RPBE//rev-vdW-DF2 predicts that HCOOH adsorbed on Rh(211) precovered with 1.7 hfac per nm² (1.78 nm² cell, hfac: hexafluoroacetylacetonate) (remark: the same calculation in rev-vdW-DF2 missed its lab check on clean surfaces; the search may have missed a lower arrangement of the layer) has an Ead (negative = bound) of -0.33 eV.

r2SCAN gives Ga-substituted 3C-SiC (F-43m, 0.926% of the Si sublattice, dopant concentration 4.5×10²⁰ cm⁻³) (neutral dopants on a regular lattice, r2SCAN cell of the dopant-free crystal, SOC off) (remark: not checked against measurements) a free-hole density normalized to the dopant density (p/N_dop) of 1.

HSE06 predicts that a zirconium dopant on a hafnium site (Zr_Hf) in monoclinic hafnium oxide (P21/c, monoclinic) (charge -1, spin 1/2, about C1 symmetry, nucleus: Hf with 7 O at 2.07 to 2.25 Å, 3.32 Å from the atom with the most spin) has a net spin within the atom's Voronoi cell of 0.082 electrons, an integrated p spin density inside the atomic PAW sphere of 0.001 electrons and an atomic d spin population ρd (PAW sphere) of 0.068 electrons.

DD-r²SCAN gives P on Si's site in beta-Si3N4 (P63/m) (net spin 0 μB at charge -1 and 1 μB at charge -2) (remark: it has rearranged away from the named sites; one charge is never the lowest (negative U); from an extrapolated curve; such values missed their lab check) an E_rel (q = -2, from the q = -1 geometry) of 1.79 eV and a HR factor, q = -2, starting at the q = -1 geometry of 44.

scalar-relativistic PBE0 predicts that a two-atom system of uncharged Ir and Au in free space (CM-frame energies, classical scattering off the repulsive wall of the lowest electronic state found) (remark: not checked against measurements) has a diffusion cross section at 100 eV of 5.63 Å², a diffusion cross section at 300 eV of 3.78 Å², a diffusion cross section at 1000 eV of 2.28 Å² and a diffusion cross section at 3000 eV of 1.34 Å².

r²SCAN+rVV10 predicts that one Co atom on free-standing pristine monolayer GaS (at the transition state for passing through) has an E_def(sheet) of 0.83 eV.

harmonic transition-state theory on RPBE//rev-vdW-DF2 gives the reaction CO* → C* + O* on Si-terminated PtSi(011) (axes b < a < c) (remark: the surface itself rearranges; a much lower path may exist) a log10 of the forward rate coefficient in s⁻¹ at 200 °C of -14.6, a log10 of the forward rate coefficient in s⁻¹ at 300 °C of -10.0, a log10 of the forward rate coefficient in s⁻¹ at 400 °C of -6.7, a log10(k_rev/s⁻¹) at 300 °C, per site at unit coverages of 0.7 and a base-10 logarithm of the reactive sticking coefficient at 300 °C of -22.8.

rev-vdW-DF2//r²SCAN+rVV10 gives the reaction OH(surface) + 1/2 F2(g) → F(surface) + 1/2 O2(g) + 1/2 H2(g) on F-modified α-quartz SiO2(0001) with F in place of 3.5 OH per nm², on a surface of 9.7 geminal silanols per nm² (1.44 nm² surface cell) (remark: not checked against measurements) an integral reaction energy at this coverage, averaged from zero coverage of -0.44 eV.

r²SCAN+rVV10 predicts that the reaction HfCp(NMe2)3 → C11H22HfN3* + H* (by C-H scission; HfCp(NMe2)3 = (cyclopentadienyl)tris(dimethylamido)hafnium) at a full inhibitor layer of pivalic acid (bound by tBuCOOH → C5H9O2* + ½ H2; 3.8 per nm²), less one molecule per cell, on clean (0001) facet of Ru (1.57 nm² supercell) (remark: not checked against measurements; the inhibitors move aside, over an unknown barrier) has an E(adsorbed products) − E(separated reactants) of -0.94 eV.

DD-RSH-CAM predicts that Sr on Sn's site in rutile SnO2 (P42/mnm) has a highest thermodynamically stable charge state of 4 e and a lowest stable net charge of -2 e.

HSE06 on r²SCAN geometries gives a Ga atom (bonded to 4 O; 3.87 Å from the defect) at an O vacancy holding one H (charge +1; as H on metal; the missing O was bonded to 1 In, 2 Ga and 1 Zn; nearest metals Ga at 1.8 Å, Zn at 2.1 Å, In at 2.3 Å, Ga at 2.3 Å and Ga at 3.4 Å) in InGaZnO4 with an amorphous structure (remark: such values missed their lab check; a learned potential made the glass) a ⁷¹Ga quadrupolar coupling constant C_Q of 28.6 MHz.

r²SCAN+rVV10 predicts that AlMe2Cl adsorbed on fluorinated rutile GeO2(110), with 5.6 terminal F and 5.6 bridging F per nm² (non-dissociative adsorption, θ = 0.93 nm⁻²) (remark: the gap nearly closes, so it's sensitive to the cell and method; at best metastable, as a reacted form is lower in r2SCAN+rVV10) has a sum of the net atomic Bader charges over the adsorbate of 0.43 e, a vacuum-level change caused by the adsorbate of -0.58 eV and a modulus of the adsorbate's Hirshfeld-projected spin magnetic moment of 0.39 μB.